1. tellurium (Pm-3m), -3.6% equibiaxial strain in (001), other strain components zero: DFT-PBE (remark: doubtful) DOS at EF 0.533 states/eV per atom, energy relative to the unstrained structure 41.73 meV atom⁻¹
2. Pb4SSe3 (Pmm2): DFT (LDA) average volume per atom 27 Å³/atom